Computed values

ordered Cd0.5Hg0.5Te in P21/c, freestanding sheet, 3 monolayers; GAM; calculated direct band gap 0.842 eV
CsHg2GaTe4 in I222, (001) surface, 18.9 Å film; DFT (PBEsol); surface energy σ 0.12 J m-2
SnPtO4 in Cmmm, (010) surface, 6.6 Å film; optB88-vdW (remark: doubtful: it includes the strain energy of another functional's geometry); surface energy σ 1.09 J m-2
Ti3Sn2N5 in C2/m, (100) surface, 20.0 Å film; DFT-LDA; calculated bandgap 0.00 eV
CoTeO3 (cobalt(II) tellurite) in Pnma, (001) slab, slab thickness = 7.9 Å; HSE06 hybrid DFT (remark: not the ground state); magnetic moment 0.60 μB per atom
As2ClCu2F9 in P1, two solute atoms near each other; HSE06+D3(BJ) (remark: not the ground state; doubtful: it includes the strain energy of another functional's geometry); E(pair) − E(isolated defects) -0.027 eV
Ba5Ga in P4/mmm, (110) slab, slab thickness = 8.8 Å; DFT (PBEsol); density of states within about 0.2 eV of the Fermi energy 1.592 states/eV per atom
BaSe2Zn in P42/m; DFT (PBEsol); average volume per atom 34.1 Å3/atom
ordered Mg0.125Zn0.875S0.625Se0.375 in P3m1, neutral S-on-Se antisite (site 3 of 3), vs. pure elements, 48 atoms/cell; DFT-LDA (remark: doubtful: it includes the strain energy of another functional's geometry); E_f -0.68 eV
Au3Ca4Sb in I4/mmm, Pt at the Au position (14-fold site), 1 out of 12; r²SCAN+rVV10 (remark: doubtful); density of states within about 0.4 eV of the Fermi energy 0.420 states/eV per atom
InIr7 in Fm-3m, neutral B interstitial, periodic cell with 32 atoms; HISS; density of states within about 0.4 eV of the Fermi energy 0.502 states/eV per atom
LiIn5S4Se4 in P-42m; PET-OMAD-S (machine-learned potential); enthalpy of formation -0.62 eV/atom
Fe4NiPd2Pt2 in C2/m, (100) slab, slab thickness = 5.4 Å; r2SCAN meta-GGA; WF 4.39 eV
Lu2Pt in Pnma, (010) slab, slab thickness = 4.6 Å; HSE06 hybrid DFT; WF 2.85 eV
Ba4Zn3AgPb4 in Imm2; DFT (PBEsol); enthalpy of formation -0.41 eV/atom
AsCaHMn in P4/nmm, (100) slab, slab thickness = 7.6 Å; HSE06 hybrid DFT; density of states within about 0.2 eV of the Fermi energy 0.178 states/eV per atom; spin polarisation of the electronic states near the Fermi level 34.34 %; largest single-site spin moment (m_max) 3.951 μ_B
MgZn2 in C2/c, (001) surface, 12.1 Å film; DFT (PBEsol); WF 3.77 eV
ordered Ga0.2Al0.8As0.6Sb0.4 in I-4m2; HSE06 hybrid DFT; calculated widest gap in the density of states around E_F 1.516 eV; calculated ε(lowest unoccupied) − ε(highest occupied) 1.516 eV
ordered Ga0.375Al0.625P0.25As0.75 in R3m, Be at the Al position (site 4 of 5), 1 out of 15; SOGGA (remark: doubtful: it includes the strain energy of another functional's geometry); ΔE_sub 1.01 eV
CSTi3 in Cmcm, neutral O interstitial, vs. pure elements, 30 atoms/cell; r2SCAN meta-GGA; E_f -3.29 eV
BaLa2Pt in R-3m, neutral H interstitial, vs. pure elements, 28 atoms/cell; MACE-MPA-0 (machine-learned potential); E_f -0.74 eV
IrNb5Rh4 in P4/mmm, (101) slab, slab thickness = 11.2 Å; HSE06 hybrid DFT; WF 4.02 eV
ordered Cd0.5Zn0.5O in Cm, neutral Zn vacancy (site 3 of 4), periodic cell with 32 atoms; HSE06 hybrid DFT; calculated widest gap in the density of states around E_F 0.914 eV; calculated ε(lowest unoccupied) − ε(highest occupied) 0.183 eV; net spin magnetisation per cell 2 μ_B; largest single-site spin moment (m_max) 0.557 μ_B
Ga3Ge2La3Mn in P-62m, (10-10) slab, slab thickness = 12.4 Å; PBEsol+DMFT (remark: not the ground state); largest long-lived d-shell local moment in the paramagnetic state 2.925 μ_B; largest instantaneous d-shell magnetic moment 3.219 μ_B
y-YPS, S at the O position (site 5 of 5), 1 out of 28; MACE-MPA-0 (machine-learned potential); ΔE_sub 3.84 eV
AsBaSb in P3m1, (11-20) slab, slab thickness = 7.2 Å; DFT (PBEsol); surface energy σ 0.41 J m-2
ordered Sn0.25Si0.75 in P-4m2, Al at the Sn position (site 2 of 2), 8.33% Al substitution; HSE06 hybrid DFT; calculated widest gap in the density of states around E_F 0.405 eV; calculated ε(lowest unoccupied) − ε(highest occupied) 0.000 eV
AsIn4N3 in P3m1, (11-20) slab, slab thickness = 3.7 Å; N12 (remark: doubtful: it includes the strain energy of another functional's geometry); surface energy σ 0.48 J m-2
CoCu5Y6 in Immm, (001) slab, slab thickness = 21.6 Å; BEEF-vdW (remark: doubtful: it includes the strain energy of another functional's geometry); surface energy σ 1.12 J m-2
BaGe2RhSn in Fmm2; DFT (PBEsol); bulk modulus B_0 83 GPa
BiCa2LaO6 in R-3; r²SCAN+D3(BJ)-ATM; average volume per atom 15.3 Å3/atom
B2 RuV, (110) slab, slab thickness = 8.4 Å; HSE06 hybrid DFT (remark: doubtful: it includes the strain energy of another functional's geometry); surface energy σ 2.39 J m-2